Calculated properties

Q: What does HSE give for Co in an interstitial position (Co_i) in monoclinic hafnium(IV) oxide in P21/c (charge +3, spin 1, about Ci symmetry, nucleus: Hf with 7 O at 2.01 to 2.30 Å, 4.72 Å from the atom with the most spin, mean of 2 alike) (remark: hardly checked against measurements for such a metal; the isotropic part lacks core polarization)?
A: The ¹⁷⁷Hf Fermi contact hyperfine interaction is 0.95 MHz and the ¹⁷⁷Hf anisotropic hyperfine parameter b (A∥ = a + 2b) is 0.34 MHz.